First-principles data

CH3CH(CH3)OH* → CH3C(CH3)OH* + H* on Mo(110) precovered with 1.7 C6H6/nm², periodic surface cell of 1.75 square nanometres | rev-vdW-DF2 (remark: this method missed its lab check on clean surfaces' barriers; any barrier to entering the layer is left out) | apparent activation energy relative to the gas-phase reactant 0.10 eV
surface-hydroxylated m-HfO2(001) (7.6 OH_br/nm²), Cl atom (in ClHf; bonded to Hf) of the adsorbed product of the step O-H* + (O)2HfCl2* → (O)3HfCl* + HCl (earlier: HfCl4 binds at O-H and loses Cl as HCl, then the grafted group loses Cl as HCl to another O-H), coverage 0.95 × 10¹⁴ cm⁻² | HSE06 ΔSCF on r2SCAN+rVV10 geometries (remark: its lab check passed, but had no case like this; the product may have lower forms) | Cl 2p3/2 binding energy (referenced to the vacuum level of the adsorbate-free surface, calibrated to one measured line) 203.62 eV
H transfer to the surface (SiH2Cl2* → SiHCl2* + H*) on the Si-terminated Mo3Si(110) slab with a preadsorbed F layer of 14.8 atoms nm⁻², periodic surface cell of 1.35 square nanometres | RPBE//rev-vdW-DF2 (remark: the surface itself rearranges; the layer rearranges into a higher form than its reference, and a lower one may exist; the layer rearranges into a lower form than its reference; the layer has a lower arrangement that the search missed; counts from the reactant's rearranged layer; may include a further rebuilding of the surface) | reverse activation energy relative to the separately adsorbed products 1.33 eV
HfB2 [P6/mmm], F diffusing interstitially, highest-D direction, (001) in-plane | PBEsol + harmonic transition-state theory on rescaled r2SCAN geometries and vibrations (remark: not checked against measurements; most of the impurity would be trapped at vacancies, so a measured diffusivity would be lower) | log₁₀[D(100 °C)/(m² s⁻¹)] -24.6 | log₁₀[D(400 °C)/(m² s⁻¹)] -16.3 | log₁₀[D(800 °C)/(m² s⁻¹)] -12.4 | activation energy for diffusion from the Arrhenius slope at 400 °C 1.38 eV | log10 of the diffusion pre-exponential factor D_0 (m²/s) at 400 °C -6.0